{"compound": "hydroxylated α-cristobalite SiO₂(101) (single silanols, 4.9 OH/nm²)", "system": "C atom (in C11H13Hf; bonded to 3 H and Hf) of the adsorbed product of the step O-H* + HfCp2Me2 → O-Hf(C5H5)2Me* + CH4, surface coverage 0.61 nm⁻²", "method": "r2SCAN ΔSCF on r2SCAN+rVV10 geometries", "remark": "its lab check passed, but had no case like this; the product may have lower forms", "carbon 1s ionisation energy referred to the adsorbate-free surface's vacuum level after calibration against a single measured line [eV]": 288.84}